r²SCAN gives the La-Cu-Zn compound La₅CuZn₄ [#123] an interband imaginary permittivity ε″ at 3 eV of 7.7 and an interband imaginary permittivity ε″ at 5 eV of 6.8.
r2SCAN+rVV10 predicts that Ba3La3ScTe8 [R-3m] has an interband imaginary permittivity ε″ at 3 eV of 4.2 and an interband imaginary permittivity ε″ at 5 eV of 6.8.
r²SCAN predicts that LaAu7Ga5 [Imm2] has an interband imaginary permittivity ε″ at 3 eV of 9.4 and an interband imaginary permittivity ε″ at 5 eV of 6.1.
r²SCAN gives BaMg4Au2 [P42/mnm] an interband imaginary permittivity ε″ at 0.5 eV of 87, an interband imaginary permittivity ε″ at 0.75 eV of 46, an interband imaginary permittivity ε″ at 1 eV of 45, an interband imaginary permittivity ε″ at 1.25 eV of 37, an interband imaginary permittivity ε″ at 1.5 eV of 29 and an interband imaginary permittivity ε″ at 2 eV of 18.
r²SCAN predicts that the yttrium copper germanide Y₂CuGe [#38] has an interband imaginary permittivity ε″ at 3 eV of 8.1 and an interband imaginary permittivity ε″ at 5 eV of 9.8.
r²SCAN predicts that the Sr-Ca-Pd-Au compound SrCaPdAu [#216] has an interband imaginary permittivity ε″ at 0.5 eV of 7.5, an interband imaginary permittivity ε″ at 0.75 eV of 3.7, an interband imaginary permittivity ε″ at 1 eV of 5.4, an interband imaginary permittivity ε″ at 1.25 eV of 8.8, an interband imaginary permittivity ε″ at 1.5 eV of 18 and an interband imaginary permittivity ε″ at 2 eV of 16.
r2SCAN+rVV10 predicts that the cobalt tantalum telluride CoTaTe₅ [#63] has an interband imaginary permittivity ε″ at 0.5 eV of 31, an interband imaginary permittivity ε″ at 0.75 eV of 23, an interband imaginary permittivity ε″ at 1 eV of 22, an interband imaginary permittivity ε″ at 1.25 eV of 17, an interband imaginary permittivity ε″ at 1.5 eV of 13 and an interband imaginary permittivity ε″ at 2 eV of 15.
r²SCAN gives Pt12Ga3Sb [P4/mmm] an interband imaginary permittivity ε″ at 3 eV of 22 and an interband imaginary permittivity ε″ at 5 eV of 8.1.
r²SCAN predicts that the Zr-Ag-Zn compound ZrAg₂Zn [#99] has an interband imaginary permittivity ε″ at 0.5 eV of 78, an interband imaginary permittivity ε″ at 0.75 eV of 54, an interband imaginary permittivity ε″ at 1 eV of 45, an interband imaginary permittivity ε″ at 1.25 eV of 25, an interband imaginary permittivity ε″ at 1.5 eV of 20 and an interband imaginary permittivity ε″ at 2 eV of 15.
r²SCAN gives the iron germanide Fe₂Ge [#164] an interband imaginary permittivity ε″ at 0.5 eV of 53, an interband imaginary permittivity ε″ at 0.75 eV of 43, an interband imaginary permittivity ε″ at 1 eV of 28, an interband imaginary permittivity ε″ at 1.25 eV of 19, an interband imaginary permittivity ε″ at 1.5 eV of 21 and an interband imaginary permittivity ε″ at 2 eV of 21.
r²SCAN gives the Zn-Ga compound ZnGa₁₅ [#187] an interband imaginary permittivity ε″ at 0.5 eV of 214, an interband imaginary permittivity ε″ at 0.75 eV of 89, an interband imaginary permittivity ε″ at 1 eV of 50, an interband imaginary permittivity ε″ at 1.25 eV of 32, an interband imaginary permittivity ε″ at 1.5 eV of 33 and an interband imaginary permittivity ε″ at 2 eV of 26.
r²SCAN predicts that CsCl-type YbZn has an interband imaginary permittivity ε″ at 3 eV of 11 and an interband imaginary permittivity ε″ at 5 eV of 4.3.
r²SCAN gives Sr3ScZn4 [P4/mmm] an interband imaginary permittivity ε″ at 3 eV of 6.4 and an interband imaginary permittivity ε″ at 5 eV of 4.5.
r²SCAN gives the niobium nickel antimonide NbNi₆Sb [#25] an interband imaginary permittivity ε″ at 3 eV of 18 and an interband imaginary permittivity ε″ at 5 eV of 9.1.
r²SCAN gives the Rh-Pt-Ga compound RhPtGa₂ [#123] an interband imaginary permittivity ε″ at 3 eV of 13 and an interband imaginary permittivity ε″ at 5 eV of 7.5.
r²SCAN gives the Nb-Mo-Mn compound Nb₅MoMn₄ [#123] an interband imaginary permittivity ε″ at 3 eV of 26 and an interband imaginary permittivity ε″ at 5 eV of 17.
r²SCAN predicts that the Y-Co-Al compound YCoAl₁₁ [#12] has an interband imaginary permittivity ε″ at 3 eV of 20 and an interband imaginary permittivity ε″ at 5 eV of 5.4.
r²SCAN gives the calcium palladium platinum boride CaPdPt₃B [#191] an interband imaginary permittivity ε″ at 3 eV of 12 and an interband imaginary permittivity ε″ at 5 eV of 4.3.
r²SCAN predicts that ZrTi₃C₂Sb₂ [#156] has an interband imaginary permittivity ε″ at 0.5 eV of 46, an interband imaginary permittivity ε″ at 0.75 eV of 36, an interband imaginary permittivity ε″ at 1 eV of 32, an interband imaginary permittivity ε″ at 1.25 eV of 30, an interband imaginary permittivity ε″ at 1.5 eV of 23 and an interband imaginary permittivity ε″ at 2 eV of 19.
r2SCAN+rVV10 predicts that the Mg-In-Bi compound Mg₄In₃Bi₂ [#2] has an interband imaginary permittivity ε″ at 3 eV of 11 and an interband imaginary permittivity ε″ at 5 eV of 2.6.
r²SCAN gives the magnesium aluminum boride MgAlB₄ [#71] an interband imaginary permittivity ε″ at 3 eV of 4.4 and an interband imaginary permittivity ε″ at 5 eV of 7.1.
r²SCAN predicts that the Mg-Cu-Ga compound MgCu₂Ga₄ [#12] has an interband imaginary permittivity ε″ at 3 eV of 13 and an interband imaginary permittivity ε″ at 5 eV of 5.0.
r²SCAN predicts that the lanthanum platinum germanide LaPtGe [#109] has an interband imaginary permittivity ε″ at 0.5 eV of 52, an interband imaginary permittivity ε″ at 0.75 eV of 43, an interband imaginary permittivity ε″ at 1 eV of 33, an interband imaginary permittivity ε″ at 1.25 eV of 25, an interband imaginary permittivity ε″ at 1.5 eV of 17 and an interband imaginary permittivity ε″ at 2 eV of 11.
r²SCAN predicts that Sr2PdSi3 [P6/mmm] has an interband imaginary permittivity ε″ at 3 eV of 13 and an interband imaginary permittivity ε″ at 5 eV of 5.7.
r²SCAN gives the Ca-Ir-Zn-Al compound CaIrZnAl [#12] an interband imaginary permittivity ε″ at 0.5 eV of 68, an interband imaginary permittivity ε″ at 0.75 eV of 49, an interband imaginary permittivity ε″ at 1 eV of 29, an interband imaginary permittivity ε″ at 1.25 eV of 23, an interband imaginary permittivity ε″ at 1.5 eV of 20 and an interband imaginary permittivity ε″ at 2 eV of 15.
r²SCAN gives the scandium osmium carbide Sc₃OsC₄ [#71] an interband imaginary permittivity ε″ at 3 eV of 14 and an interband imaginary permittivity ε″ at 5 eV of 8.0.
r²SCAN predicts that the Nb-W-Mo compound NbW₁₄Mo [#65] has an interband imaginary permittivity ε″ at 3 eV of 20 and an interband imaginary permittivity ε″ at 5 eV of 21.
r²SCAN predicts that the barium copper germanide BaCu₉Ge₄ [#140] has an interband imaginary permittivity ε″ at 3 eV of 12 and an interband imaginary permittivity ε″ at 5 eV of 7.3.
r²SCAN gives the Zr-Pd-Cu compound Zr₃Pd₄Cu₂ [#12] an interband imaginary permittivity ε″ at 0.5 eV of 34, an interband imaginary permittivity ε″ at 0.75 eV of 28, an interband imaginary permittivity ε″ at 1 eV of 25, an interband imaginary permittivity ε″ at 1.25 eV of 22, an interband imaginary permittivity ε″ at 1.5 eV of 16 and an interband imaginary permittivity ε″ at 2 eV of 19.
r2SCAN+rVV10 gives the tantalum telluride Ta₂Te [#129] an interband imaginary permittivity ε″ at 0.5 eV of 49, an interband imaginary permittivity ε″ at 0.75 eV of 32, an interband imaginary permittivity ε″ at 1 eV of 33, an interband imaginary permittivity ε″ at 1.25 eV of 24, an interband imaginary permittivity ε″ at 1.5 eV of 22 and an interband imaginary permittivity ε″ at 2 eV of 24.
r2SCAN+rVV10 predicts that Ag₂PSe₅ [#1] has an interband imaginary permittivity ε″ at 3 eV of 9.6 and an interband imaginary permittivity ε″ at 5 eV of 7.5.
r2SCAN+U gives the gadolinium copper manganese oxide GdCu₃Mn₄O₁₂ [#204] an interband imaginary permittivity ε″ at 3 eV of 6.2 and an interband imaginary permittivity ε″ at 5 eV of 6.3.